First-principles data

Li3PSe4 [Pmn21], -1.6% biaxial strain in the (010) plane
functional: HISS
calculated band gap: 3.34 eV

sulphur (S) [P21/c], (100) in-plane biaxial strain of -3.6%, no out-of-plane cell relaxation
functional: HSE06+D3(BJ)
calculated band gap: 3.18 eV
expt.: unstrained S (orthorhombic, Fddd): band gap 2.6 eV